Compound, Space group, Case, Method, Remark, Formation energy [eV]
Al8Mo2TaTi, Imm2, "neutral vacant Al site (Va_Al) (next to 6 Al, 3 Mo, 1 Ta and 2 Ti), 36-atom cell, from the pure elements", mBEEF, doubtful: it includes the strain energy of another functional's geometry, 1.95
Cu4Ni3, I4/mmm, "neutral vacant Ni site (Va_Ni) (next to 8 Cu and 4 Ni), 35-atom cell, Ni-rich", r2SCAN meta-GGA, -, 1.08
Ag2HgSnTe4, I-42m, "neutral antisite Te on the Ag sublattice (Te_Ag), 32-atom cell, from the pure elements", r2SCAN+D3(BJ)-ATM+SOC, doubtful: it includes the strain energy of another functional's geometry, 1.24
RhZn15, P312, "neutral vacant Zn site (Va_Zn) (site 2 of 5), 48-atom cell, Rh-rich", HSE06 hybrid DFT, doubtful: it includes the strain energy of another functional's geometry, 0.02
Cu7Sc3Zn2, C2/m, "neutral vacant Sc site (Va_Sc) (16-fold site), 36-atom cell, from the pure elements", DFT (PBEsol), -, 2.43
ordered Cs0.5K0.5MgSb, P4mm, "neutral vacant Cs site (Va_Cs), 24-atom cell, from the pure elements", HSE06 hybrid DFT, doubtful: it includes the strain energy of another functional's geometry, 2.13
GaIn2O6Sc, Cm, "neutral native O interstitial (O_i), 30-atom cell, from the pure elements", DFT (PBEsol), -, 1.10
Cu3Pt5, R-3m, "neutral vacant Pt site (Va_Pt) (site 2 of 3), 32-atom cell, Cu-rich", rMS-RPBEl, doubtful: it includes the strain energy of another functional's geometry, 1.36
In7AlP8, Fmm2, "neutral P interstitial, 32-atom cell, from the pure elements", AM05, doubtful: it includes the strain energy of another functional's geometry, 3.13
In2O6TiZn, R3, "neutral vacant In site (Va_In) (site 2 of 2), 40-atom cell, from the pure elements", HSE06 hybrid DFT, -, 8.31
LiSr2RuO6, Fm-3m, "neutral Ru vacancy, 40-atom cell, from the pure elements", optB88-vdW, doubtful: it includes the strain energy of another functional's geometry, 12.09
ordered In0.625Al0.375P0.875Sb0.125, Pm, "neutral antisite Al on the In sublattice (Al_In) (site 2 of 5), 32-atom cell, from the pure elements", DFT (PBEsol), -, -0.71
Ir7Pt, Fm-3m, "neutral Pt-on-Ir antisite (next to 10 Ir and 2 Pt), 32-atom cell, Pt-rich", DFT-LDA, doubtful: it includes the strain energy of another functional's geometry, 0.07
O6PbSc2Zr, R3, "neutral vacant Zr site (Va_Zr), 70-atom cell, from the pure elements", r2SCAN+rVV10, doubtful: it includes the strain energy of another functional's geometry, 12.67
Na2CS3, C2/c, "neutral Li interstitial, 36-atom cell, from the pure elements", PET-OMAD-S (machine-learned potential), -, -1.06
CeC3O6H3, R3m, "neutral vacant C site (Va_C), 26-atom cell, from the pure elements", MACE-MPA-0 (machine-learned potential), -, 1.21
ordered InSe0.75S0.25, P-3m1, "neutral vacant S site (Va_S), 48-atom cell, from the pure elements", SevenNet-l3i5+D3(BJ) (machine-learned potential), -, 2.12
AgAlAuY, F-43m, "neutral antisite Ag on the Al sublattice (Ag_Al), 32-atom cell, from the pure elements", TPSS, doubtful: it includes the strain energy of another functional's geometry, 0.54
As2Cs2Ge, Ibam, "neutral antisite Ge on the As sublattice (Ge_As), 30-atom cell, from the pure elements", HSE06 hybrid DFT, doubtful: it includes the strain energy of another functional's geometry, 1.36
Na2O4Pd3, Immm, "neutral vacant Na site (Va_Na), 36-atom cell, from the pure elements", r2SCAN meta-GGA, -, 2.45
Cu3Zr, C2/m, "neutral vacant Cu site (Va_Cu) (site 2 of 3), 36-atom cell, Zr-rich", HSE06 hybrid DFT, doubtful: it includes the strain energy of another functional's geometry, 0.91
Br2I2Zr, P-1, "neutral Cu interstitial defect (Cu_i), 30-atom cell, from the pure elements", HSE06+D3(BJ), doubtful: it includes the strain energy of another functional's geometry, 1.28
ordered Hf0.5Ti0.5O2, P2_1, "neutral vacant O site (Va_O) (site 4 of 4), 24-atom cell, from the pure elements", SevenNet-l3i5 (machine-learned potential), -, 5.29
RbK2H2F, I4/mmm, "neutral H vacancy, 30-atom cell, from the pure elements", HSE06 hybrid DFT, doubtful: it includes the strain energy of another functional's geometry, 1.10
FeMnNi4Pt2, Pmm2, "neutral vacant Mn site (Va_Mn), 32-atom cell, from the pure elements", SevenNet-l3i5 (machine-learned potential), -, 1.55
ZrTi2SiO8, Cmmm, "neutral O vacancy (next to 1 Si and 2 Ti), 48-atom cell, from the pure elements", MACE-MPA-0+D3(BJ) (machine-learned potential), -, 3.40
NiPS, Pca2_1, "neutral antisite S on the P sublattice (S_P), 24-atom cell, from the pure elements", rMS-RPBEl, doubtful: it includes the strain energy of another functional's geometry, 0.68
Au3Ba2GeSn4, P-4m2, "neutral vacant Sn site (Va_Sn) (site 1 of 3), 30-atom cell, from the pure elements", SevenNet-l3i5 (machine-learned potential), -, 0.72
TaTiW2, P-3m1, "neutral vacant W site (Va_W) (next to 4 Ta, 3 Ti and 1 W), 36-atom cell, from the pure elements", r2SCAN+SOC, doubtful: it includes the strain energy of another functional's geometry, 2.83
AuNi2Sc, P4/mmm, "neutral vacant Au site (Va_Au), 32-atom cell, from the pure elements", r2SCAN+rVV10, doubtful, 2.24
Ba2PPd6Si, R-3m, "neutral vacant Ba site (Va_Ba), 30-atom cell, from the pure elements", r2SCAN meta-GGA, -, 3.55
Pd7Si2Y, I4/mmm, "neutral O interstitial defect (O_i), 30-atom cell, from the pure elements", r2SCAN+D3(BJ)-ATM, -, 0.07